Formula; Symmetry; Case; measured; Method; Calculated band-gap energy [eV]
rhombohedral AuGaS2; No. 166; -; -; hybrid DFT (HSE06); 1.57
rhombohedral Be2HgZnS4; No. 160; -; -; hybrid DFT (HSE06); 2.13
tetragonal K2NaLiSe2; No. 115; -; -; DSH; 4.38
rhombohedral In2Ga2S3Se; No. 160; -; -; r2SCAN0; 2.57
monoclinic Hg2Zn2Se3Te; No. 8; (001) plane strained biaxially by +2.4%, remaining dimensions unchanged; -; hybrid DFT (HSE06); 0.60
triclinic Be2Br3I; No. 1; -; -; RS-DDH; 7.47
hexagonal SiGe; No. 187; +1% equibiaxial strain in (0001); Si0.5Ge0.5 (alloy, amorphous): optical gap = 1.45 eV (film, hydrogenated a-Si,Ge:H, about 50 at.% Ge, glow discharge, Tauc plot); LDA (VWN); 0.25
Mo3WO12; P4; -; -; r2SCAN+rVV10; 0.99
monoclinic SrCa3Au4As4; No. 12; -; -; hybrid DFT (HSE06); 0.00
In6PAs4Sb; Pmm2; -; -; DFT (PBEsol); 0.00
fcc Pd; -; +1.5% equibiaxial strain in (111); unstrained Pd (Fm-3m): band gap = 0 eV (a metal, no gap); TPSS; 0.00
orthorhombic Al4N3P; No. 25; -; -; SCAN; 0.00